[HSE06] Ti2HfSn (space group Cmcm): cell volume per atom = 19.0 Å³/atom